DFT results

- LaRhIrO6 in P-31c, at 600 K: r²SCAN frequency ω at which the normalized cumulative κL reaches 50% 64 cm-1, frequency ω at which the normalized cumulative κL reaches 90% 205 cm-1
- Hf3Ni3As4 in I-43d, temperature: 300 K: r²SCAN frequency ω at which the normalized cumulative κL reaches 50% 37 cm-1, frequency ω at which the normalized cumulative κL reaches 90% 119 cm-1
- Na2SiO3 in Cmc21, at 300 K: r²SCAN frequency ω at which the normalized cumulative κL reaches 50% 77 cm-1, frequency ω at which the normalized cumulative κL reaches 90% 240 cm-1
- hexagonal tricobalt nitride, temperature: 300 K: r²SCAN frequency ω at which the normalized cumulative κL reaches 50% 112 cm-1, frequency ω at which the normalized cumulative κL reaches 90% 199 cm-1
- IrSb2 in P2_1/c, temperature: 600 K: r²SCAN frequency ω at which the normalized cumulative κL reaches 50% 59 cm-1, frequency ω at which the normalized cumulative κL reaches 90% 118 cm-1
- Cd3BeS4 in P-43m, temperature: 600 K: r²SCAN frequency ω at which the normalized cumulative κL reaches 50% 36 cm-1, frequency ω at which the normalized cumulative κL reaches 90% 84 cm-1
- GaGeSb in P-3m1, temperature: 300 K: r²SCAN+rVV10 frequency ω at which the normalized cumulative κL reaches 50% 44 cm-1, frequency ω at which the normalized cumulative κL reaches 90% 94 cm-1
- YMgScS4 in Imma, temperature: 600 K: r²SCAN frequency ω at which the normalized cumulative κL reaches 50% 48 cm-1, frequency ω at which the normalized cumulative κL reaches 90% 146 cm-1
- Tb3Au3Sb4 in I-43d, temperature: 300 K: r²SCAN frequency ω at which the normalized cumulative κL reaches 50% 25 cm-1, frequency ω at which the normalized cumulative κL reaches 90% 67 cm-1
- CsNdTe2 in R-3m, temperature: 300 K: r²SCAN+rVV10 frequency ω at which the normalized cumulative κL reaches 50% 39 cm-1, frequency ω at which the normalized cumulative κL reaches 90% 80 cm-1
- KYbSiS4 in P2_1, temperature: 300 K: r²SCAN frequency ω at which the normalized cumulative κL reaches 50% 32 cm-1, frequency ω at which the normalized cumulative κL reaches 90% 62 cm-1
- Ba2CoF6 in Cmce, temperature: 300 K: r²SCAN+U frequency ω at which the normalized cumulative κL reaches 50% 47 cm-1, frequency ω at which the normalized cumulative κL reaches 90% 117 cm-1
- CuSc5Se8 in F-43m, temperature: 600 K: r²SCAN frequency ω at which the normalized cumulative κL reaches 50% 34 cm-1, frequency ω at which the normalized cumulative κL reaches 90% 86 cm-1
- monoclinic Cu6Sn5, temperature: 300 K: r²SCAN frequency ω at which the normalized cumulative κL reaches 50% 39 cm-1, frequency ω at which the normalized cumulative κL reaches 90% 94 cm-1
- YMn3(BO3)4 in R3, temperature: 300 K: r²SCAN+U frequency ω at which the normalized cumulative κL reaches 50% 78 cm-1, frequency ω at which the normalized cumulative κL reaches 90% 233 cm-1
- Ti2Sn in P6_3/mmc, temperature: 300 K: r²SCAN frequency ω at which the normalized cumulative κL reaches 50% 83 cm-1, frequency ω at which the normalized cumulative κL reaches 90% 218 cm-1
- HoMoB4 in Pbam, at 600 K: r²SCAN frequency ω at which the normalized cumulative κL reaches 50% 77 cm-1, frequency ω at which the normalized cumulative κL reaches 90% 205 cm-1
- NdP5 in P2_1/m, temperature: 300 K: r²SCAN frequency ω at which the normalized cumulative κL reaches 50% 53 cm-1, frequency ω at which the normalized cumulative κL reaches 90% 133 cm-1
- Ti(SeO3)2 in P2_1/c, temperature: 300 K: r²SCAN frequency ω at which the normalized cumulative κL reaches 50% 76 cm-1, frequency ω at which the normalized cumulative κL reaches 90% 359 cm-1
- La4O4S3 in Amm2, temperature: 300 K: r²SCAN frequency ω at which the normalized cumulative κL reaches 50% 53 cm-1, frequency ω at which the normalized cumulative κL reaches 90% 172 cm-1
- V2SiO4 in Fd-3m, temperature: 600 K: r²SCAN+U frequency ω at which the normalized cumulative κL reaches 50% 111 cm-1, frequency ω at which the normalized cumulative κL reaches 90% 241 cm-1
- TmBi2O4I in P4/mmm, temperature: 300 K: r²SCAN frequency ω at which the normalized cumulative κL reaches 50% 61 cm-1, frequency ω at which the normalized cumulative κL reaches 90% 285 cm-1
- Ba5CaTe6 in C2/m, temperature: 600 K: r²SCAN+rVV10 frequency ω at which the normalized cumulative κL reaches 50% 36 cm-1, frequency ω at which the normalized cumulative κL reaches 90% 71 cm-1
- Ag2ScAlO4 in P-3m1, temperature: 300 K: r²SCAN frequency ω at which the normalized cumulative κL reaches 50% 104 cm-1, frequency ω at which the normalized cumulative κL reaches 90% 290 cm-1
- MnGa4O8 in C2/m, at 600 K: r²SCAN+U frequency ω at which the normalized cumulative κL reaches 50% 84 cm-1, frequency ω at which the normalized cumulative κL reaches 90% 236 cm-1
- FeOF in Pmn21, at 600 K: r²SCAN+U frequency ω at which the normalized cumulative κL reaches 50% 111 cm-1, frequency ω at which the normalized cumulative κL reaches 90% 339 cm-1
- FrZnI3 in Cmc2_1, temperature: 300 K: r²SCAN+rVV10 frequency ω at which the normalized cumulative κL reaches 50% 18 cm-1, frequency ω at which the normalized cumulative κL reaches 90% 69 cm-1
- CuWO3F2 in P2_1/m, temperature: 300 K: r²SCAN frequency ω at which the normalized cumulative κL reaches 50% 65 cm-1, frequency ω at which the normalized cumulative κL reaches 90% 345 cm-1
- Cs2Ba2US6 in C2/m, at 600 K: r²SCAN+rVV10 frequency ω at which the normalized cumulative κL reaches 50% 32 cm-1, frequency ω at which the normalized cumulative κL reaches 90% 106 cm-1
- SrMgTe2 in R-3m, temperature: 300 K: r²SCAN+rVV10 frequency ω at which the normalized cumulative κL reaches 50% 52 cm-1, frequency ω at which the normalized cumulative κL reaches 90% 103 cm-1
- Ba2SrS3 in P-3m1, at 600 K: r²SCAN+rVV10 frequency ω at which the normalized cumulative κL reaches 50% 42 cm-1, frequency ω at which the normalized cumulative κL reaches 90% 105 cm-1
- La2AlCrO6 in C2/m, at 600 K: r²SCAN+U frequency ω at which the normalized cumulative κL reaches 50% 93 cm-1, frequency ω at which the normalized cumulative κL reaches 90% 413 cm-1